First-principles data

a (001) MgO/ZnO superlattice in the rock-salt structure (alternating layers 2 and 1 cation planes thick, mechanically free) was studied in PBEsol (remark: not checked against measurements), where its energy ΔE relative to a phase-separated mixture of 0.667 MgO (B1) and 0.333 ZnO (B4) equals 63.7 meV per formula unit.